First-principles data

1. bare W(110) surface, reaction Mo(NtBu)2(NMe2)2 → Mo(NtBu)2(NMe2)* + NMe2* (Mo(NtBu)2(NMe2)2 = bis(tert-butylimido)bis(dimethylamido)molybdenum) at a full inhibitor layer of 3-hexyne (bound by hexyne → C6H9* + ½ H2; 3.4 per nm²), 1.48 nm² cell, gas at 10 Pa: transition-state theory on r2SCAN+rVV10 (remark: not checked against measurements; a higher saddle may lie on the way; a product has no bond to the surface, and might desorb; with estimated vibrations) log10 of the back-reaction rate constant in s⁻¹ at 250 °C 4.0
2. (111)-oriented TiN terminated by a full monolayer of NH instead of the next plane of nitrogen, reaction N-H* + MoO2Cl2 → N-MoO2Cl* + HCl, 0.93 nm² cell, gas at 10 Pa: transition-state theory on r2SCAN+rVV10 (remark: this method missed its lab check on sticking probabilities) log10 of the back-reaction rate constant in s⁻¹ at 250 °C -0.9, log10 of the reaction probability at 250 °C -5.8
3. amorphous SiO$_2$ with 4.1×10¹⁴ OH/cm², reaction O-H* + Hf(NMe2)4 → O-Hf(NMe2)3* + HNMe2 (Hf(NMe2)4 = tetrakis(dimethylamido)hafnium) at a full inhibitor layer of butyltrihydroxysilane (bound by Si(nBu)(OH)3 + H* → SiC4H11O2* + H2O; 2.8 per nm²), less one molecule per cell,, 1.45 nm² cell, gas at 10 Pa: transition-state theory on ωB97M-V//r2SCAN+rVV10 (remark: not checked against measurements; from a constrained structure, not a true saddle; one patch of a glass that a learned potential made; the slab has a lower form; with estimated vibrations) log10 of the back-reaction rate constant in s⁻¹ at 250 °C 0.3, log10 of the reaction probability at 250 °C 0.0
4. bare Ru(0001) surface, reaction Hf(NMe2)4 → C8H23HfN4* + H* (by C-H scission; Hf(NMe2)4 = tetrakis(dimethylamido)hafnium) at a full inhibitor layer of ethanethiol (bound by EtSH → C2H5S* + ½ H2; 6.3 per nm²), less one molecule per cell,, 1.57 nm² cell, gas at 10 Pa: transition-state theory on r2SCAN+rVV10 (remark: not checked against measurements; a product has no bond to the surface, and might desorb; with estimated vibrations) log10 of the back-reaction rate constant in s⁻¹ at 250 °C 7.2
5. amorphous HfO2 with 6.7 OH per nm², reaction O-H* + WCl5 → O-WCl4* + HCl, 1.19 nm² cell, gas at 10 Pa: transition-state theory on optB88-vdW//r2SCAN+rVV10 (remark: r2SCAN+rVV10 missed its lab check on sticking probabilities; a higher saddle may lie on the way; one patch of a glass that a learned potential made; other bonds change too; the saddle may be that of another motion; with estimated vibrations) log10 of the back-reaction rate constant in s⁻¹ at 250 °C 12.5, log10 of the reaction probability at 250 °C 0.0
6. bare Mo(110) surface, reaction HfCl4 → HfCl3* + Cl* at a full inhibitor layer of butanal (bound by butanal → C4H7O* + ½ H2; 5.9 per nm²), 1.54 nm² cell, gas at 10 Pa: transition-state theory on r2SCAN+rVV10 (remark: not checked against measurements; a product has no bond to the surface, and might desorb; from a constrained structure, not a true saddle; includes a rearrangement of the surface; the top may be a constrained point on the way into the layer; with estimated vibrations) log10 of the back-reaction rate constant in s⁻¹ at 250 °C 2.7
7. bare Cu(111) surface, reaction Hf(NEtMe)4 → C12H31HfN4* + H* (by C-H scission; Hf(NEtMe)4 = tetrakis(ethylmethylamido)hafnium) at a full inhibitor layer of 3-hexyne (bound by hexyne → C6H9* + ½ H2; 2.7 per nm²), less one molecule per cell,, 1.48 nm² cell, gas at 10 Pa: transition-state theory on optB88-vdW//r2SCAN+rVV10 (remark: not checked against measurements; a product has no bond to the surface, and might desorb; the inhibitors move aside, over an unknown barrier; with estimated vibrations) log10 of the back-reaction rate constant in s⁻¹ at 250 °C 11.7
8. a-Si$_3$N$_4$ slab terminated by NH$_2$ (4.3 nm⁻²) and NH (4.3 nm⁻²), reaction N-H* + Ru(tmm)(CO)3 → N-Ru(CO)3(tmm·H)* (Ru(tmm)(CO)3 = tricarbonyl(trimethylenemethane)ruthenium), 1.16 nm² cell, gas at 10 Pa: transition-state theory on HSE06-D3(BJ)//r2SCAN+rVV10 (remark: r2SCAN+rVV10 missed its lab check on sticking probabilities; its edge-sharing tetrahedra may be unusually reactive; one patch of a glass that a learned potential made; the reference surface relaxed to a lower form; the saddle may be that of another motion; the slab has a lower form; with estimated vibrations) log10 of the back-reaction rate constant in s⁻¹ at 250 °C 5.2